First-principles data

compound, symmetry, theory, hydrostatic bulk modulus [GPa]
Ni9Ge2Si, P4/mmm, r2SCAN, 222
Ag₃(PO₄)₂, P-1, r2SCAN, 57.7
Tb₇RhBr₁₂, R-3, r2SCAN+rVV10, 16.5
MgZr(PO4)2·4H2O, P-1, r2SCAN, 42.2